InN(0001)A/RbHoS$_2$(0001) junction by r2SCAN+rVV10 => work of separation 0.42 J/m², shortest distance across 2.78 Å
Pnnm RuAs2(001) on P6322 SrTa4O11(10-12) by r2SCAN+rVV10 => work of separation 1.15 J/m², interface dipole 0.33 eV